First-principles data

- wet-etch step in which aqueous OH⁻ and N(CH<sub>3</sub>)<sub>4</sub>⁺ together break the Si-O bond of the SiO<sub>2</sub> model SiF<sub>3</sub>-OSiH<sub>3</sub>, 3 additional explicit water molecules, 1 M preassociated etchant, associative pathway: LC-ωPBE-D3(BJ)/SMD//B3LYP-D4 (remark: this method missed its lab check) ΔG(isolated reactants → Si–O cleavage TS4) at 25 °C -18.8 kJ/mol, ΔG<sub>PC</sub> relative to isolated reactants (T = 25 °C) -74.8 kJ/mol
- the gas-phase reaction AsH2(OiPr) → AsH + iPrOH: ωB97M-V//PBE0-D3(BJ) (remark: not checked against measurements; the products need a change of spin) enthalpy of activation at 298 K (one step) 208.4 kJ/mol, Δ‡G (one step, 298 K, 1 bar) 208 kJ/mol, Δ‡G (one step, 500 K, 1 bar) 208 kJ/mol, Δ‡G (one step, 700 K, 1 bar) 208 kJ/mol
- gaseous TeMe2, name: dimethyltellurium: ωB97M-V//ωB97X-D3(BJ) Te 5p weight in the hole orbital created by vertical ionization 94 %, H 1s weight in the hole orbital created by vertical ionization 5 %, √⟨r²⟩ of the orbital emptied upon vertical ionization 1.7 Å
- gaseous WF5Cl, name: chloropentafluorotungsten: PBE0-D3(BJ)//ωB97X-D3(BJ) (remark: not checked against measurements) IE_v 12.83 eV, adiabatic ionisation potential (AIP) 11.61 eV, E(neutral) − E(anion) with both at the neutral equilibrium geometry 2.96 eV, AEA 3.31 eV, anion VDE 3.77 eV
- aqueous [FeCl(OH)(H2O)4], octahedral, quintet: ωB97M-V/SMD//B3LYP-D4 with no outer waters IAO net charge q(Fe) 1.36 e, IAO charge on the Cl ligand -0.80 e, average IAO charge per water ligand 0.06 e, net charge of the coordinated OH group in the intrinsic atomic orbital basis -0.78 e, most positive IAO partial charge among the hydrogen atoms 0.426 e, atomic spin population of iron 3.76
- gas-phase dissociation GeMe3(iPr) → GeMe2(iPr) + CH3: B2GP-PLYP-D3(BJ)//ωB97X-D3(BJ) (remark: not checked against measurements) 0 K bond dissociation energy 3.39 eV
- polar Pca2₁ phase of HfO<sub>2</sub> with 3.12 cat.% Mn and compensating vacancies on 1.56% of O sites, zero stress, single Hf<sub>31</sub>MnO<sub>63</sub> SQS, homogeneous polarization switching via Pbcm, O ions crossing the cation planes: r2SCAN+rVV10 (remark: this method missed its lab check; real films switch at far lower fields) theoretical intrinsic coercivity from the steepest slope of the polarization-reversal path, forward 17.5 MV/cm, backward intrinsic coercive field (maximum-slope estimate from the switching path) 17.5 MV/cm
- MoO(NH3)Cl4 adsorbed on Mo/N-terminated β-Mo2N(001): r2SCAN+rVV10//rev-vdW-DF2 (remark: the same calculation in rev-vdW-DF2 missed its lab check) formation energy referenced to solid Mo and gas-phase HCl, NH<sub>3</sub>, H<sub>2</sub>O and H<sub>2</sub> -7.48 eV
- Ru self-diffusion in bulk hcp Ru: RPBE (remark: the same calculation in r2SCAN missed its lab check) migration barrier of the Ru vacancy 2.19 eV, migration barrier of the Ru self-interstitial 0.00 eV
- indium gallium oxide (amorphous, 1 In per 5 Ga), Ga atom (neighbours O at 1.88, 1.93, 2.00 and 2.16 Å; H at 1.55 Å; nearest metal Ga at 2.83 Å; 1.55 Å from the defect) at an O vacancy holding two H (charge +2; as one H on metal and a hydroxyl; the missing O was bonded to 3 Ga; nearest metals Ga at 2.0 Å, Ga at 2.2 Å, Ga at 2.6 Å, Ga at 3.2 Å and Ga at 3.4 Å): LAK on r2SCAN geometries (remark: such values missed their lab check; a learned potential made the glass) ⁷¹Ga C_Q -39.8 MHz, EFG asymmetry parameter η 0.30
- Si0.5Ge0.5(100)-(2×1), with one Cl on each dimer atom versus amorphous SiO2 with 4.1 OH per nm², initial uptake of B2H6 with no inhibitor, precursor partial pressure 10 Pa: transition-state theory on rev-vdW-DF2//r2SCAN+rVV10 (no better than guessing on published processes) (remark: this method missed its lab check on sticking probabilities; first steps on ideal surfaces, not a film's selectivity; one patch of a glass that a learned potential made; the limits are for a further step that takes 1 s or no time; the slab has a lower form; this approach missed its lab check on selectivity; uptake on Cl-terminated SiGe may be too low) lower bound on log10 S at 400 °C (S being the uptake rate on Cl-terminated SiGe divided by that on SiO<sub>2</sub>) -13.3, lower bound on log10 S at 500 °C (S being the uptake rate on Cl-terminated SiGe divided by that on SiO<sub>2</sub>) -13.3, lower bound on log10 S at 600 °C (S being the uptake rate on Cl-terminated SiGe divided by that on SiO<sub>2</sub>) -13.3, upper limit of log10 S at 400 °C (S = uptake rate on Cl-terminated SiGe divided by that on SiO<sub>2</sub>) -6.1, upper limit of log10 S at 500 °C (S = uptake rate on Cl-terminated SiGe divided by that on SiO<sub>2</sub>) -5.3, upper limit of log10 S at 600 °C (S = uptake rate on Cl-terminated SiGe divided by that on SiO<sub>2</sub>) -4.6
- clean Mo(110), reaction C4H11OSi* + H2 → SiMe3(OMe) + H* at a full inhibitor layer of methoxytrimethylsilane (bound by SiMe3(OMe) → SiC4H11O* + ½ H2; 2.6 per nm²), in-plane cell area 1.54 nm², pressure of the gas 10 Pa: transition-state theory on r2SCAN+rVV10 (remark: this method missed its lab check on layers' densities and losses; a barrierless path may exist; a higher saddle may lie on the way; a lower path may exist; the adsorbed molecule has a nearly broken bond; the saddle covers only part of the step) Arrhenius parameter E<sub>a</sub> for the rate constant from the adsorbed state at 250 °C 0.52 eV, log10 of the forward prefactor in s⁻¹ at 250 °C, with the adsorbed state as the initial state 11.7, base-10 logarithm of the unimolecular rate constant from the adsorbed state in s⁻¹ at 250 °C 6.7